LuYO3 [P21/m, #11]; r2SCAN; lowest zone-center optical phonon frequency (negative if imaginary) 106.7 cm^-1; relative permittivity εr (electronic contribution, averaged over directions) 3.561; static refractive index n(0) averaged over directions 1.887
ZrCoNiSi2 [I-4m2, #119]; SevenNet-0 (machine-learned potential); lowest zone-center optical phonon frequency (negative if imaginary) 123.3 cm^-1
Cu2Ga2Se3S [C2, #5], at 1 gigapascals; PET-OMat-S+D3(BJ) (machine-learned potential); lowest zone-center optical phonon frequency (negative if imaginary) 52.51 cm^-1
CdMoF6 [R-3, #148], lattice parameters set to ZnMoF6 values; r2SCAN; lowest zone-center optical phonon frequency (negative if imaginary) 93.63 cm^-1
HgCd4STe4 [R3m], +1.6% biaxial strain in the (0001) plane; Stillinger-Weber (force field); lowest zone-center optical phonon frequency (negative if imaginary) 28.96 cm^-1
RbZnInBr6 [P312, #149]; PBEsol; lowest zone-center optical phonon frequency (negative if imaginary) 42.70 cm^-1; relative permittivity εr (electronic contribution, averaged over directions) 3.394; static refractive index n(0) averaged over directions 1.842; birefringence (ne − no) -0.211
Ba2ZnSeO6 [Fm-3m, #225]; vdW-DF3-opt1; lowest zone-center optical phonon frequency (negative if imaginary) 134.4 cm^-1
InAlPAs [Pmm2]; HSE06; lowest zone-center optical phonon frequency (negative if imaginary) 51.83 cm^-1
HfZrPt2Ga4 [Amm2, #38], at 4 gigapascals; MACE-MPA-0 (machine-learned potential); lowest zone-center optical phonon frequency (negative if imaginary) 74.22 cm^-1
InAl2NP2 [I-4m2], +1.5% shear strain between [100] and [001]; r2SCAN; lowest zone-center optical phonon frequency (negative if imaginary) 87.66 cm^-1; average κL at 300 K 16.48 W m⁻¹ K⁻¹; basal-plane (⊥ c) lattice thermal conductivity at T = 300 K 20.42 W m⁻¹ K⁻¹; isotopically pure lattice thermal conductivity κ_pure at 300 K, averaged over x, y and z 16.51 W m⁻¹ K⁻¹
Ge5SSe3Te [R3m, #160], at 3 gigapascals; PBEsol; lowest zone-center optical phonon frequency (negative if imaginary) 47.49 cm^-1
AgIn2 [Fm-3m, #225], lattice parameters set to CuIn2 values; PBEsol; lowest zone-center optical phonon frequency (negative if imaginary) 142.9 cm^-1
B19 WIr [Pmma, #51], -1.5% (100) biaxial strain; PET-OMat-S (machine-learned potential); lowest zone-center optical phonon frequency (negative if imaginary) 101.3 cm^-1
RbLi2SbBr6 [R-3, #148], +1.6% (0001) biaxial strain; vdW-DF-cx; lowest zone-center optical phonon frequency (negative if imaginary) 42.98 cm^-1
Ta2TiWC3 [R3m, #160]; PET-OMat-S (machine-learned potential); lowest zone-center optical phonon frequency (negative if imaginary) 44.38 cm^-1
Ba2GaBiO6 [Fm-3m, #225]; r2SCAN; lowest zone-center optical phonon frequency (negative if imaginary) 51.47 cm^-1